| compound | symmetry | case | method | remark | result |
|---|---|---|---|---|---|
| ScMg₂SbO₆ | R3, rhombohedral | temperature: 300, mass of: Sb, mass: 45.0 | Boltzmann equation in r²SCAN, with Sb's mass set to 45 | - | wave-like tunneling fraction of the lattice thermal conductivity at 300 K from the Boltzmann transport equation in r2SCAN with the mass of one element altered 2.70 %; four-phonon contribution to the total scattering rate of heat-carrying phonons at 300 K with one element's mass modified (BTE, r2SCAN) 3.7 %; phonon mean free path at 50% cumulative lattice thermal conductivity at 300 K (BTE, r2SCAN, one element's mass changed) 42.0 nm; r2SCAN phonon thermal conductivity in the a direction at 300 K from Boltzmann transport theory with one element's mass artificially altered 13.23 W/(m·K); b-axis lattice thermal conductivity at 300 K (BTE, r2SCAN) with the atomic mass of one element changed 13.23 W/(m·K); κph ∥ c (300 K, phonon BTE, DFT-r2SCAN, modified mass for one element) 12.96 W/(m·K) |
| MgGeTeO₆ | P-31c, trigonal | - | a fit to the RPA's screening (on r²SCAN's bands) | - | screening parameter 1.45 Å⁻¹ |
| PaYBa₂O₆ | Fm-3m, cubic | (210) surface | r2SCAN meta-GGA | - | E_surf 1.07 J/m2 |
| NbSe₂Cl₂ | P-1, triclinic | - | HSE06 hybrid DFT | - | calculated minimum vertical gap between the valence and conduction bands 1.92 eV |
| I-MoCu₂S₄ | - | - | r²SCAN+rVV10 | - | magnetic moment per atom 0.00 μ_B/atom |
| InMgCuTe₃ | C222₁, orthorhombic | - | DD-r²SCANH with spin-orbit coupling | - | offset of the lowest direct gap above the band gap computed with DD-r²SCANH 0.00 eV |
| WLu₂O₆ | P2/c, monoclinic | - | r2SCAN meta-GGA | - | κL along the highest-κ direction at 300 K (r2SCAN, BTE) 5.67 W/(m·K) |
| In₂Ni₆Ho₃ | Im-3m, cubic | - | r2SCAN meta-GGA | 4f moments left out | magnetic moment per atom 0.00 μ_B/atom |